Crystal; Symmetry; Method; Average volume per atom [Å³ per atom]
Co2DyGe2; I4/mmm, tetragonal; r2SCAN; 15.7
AgRhBa2; P63/mmc, hexagonal; vdW-DF3-opt2; 37.1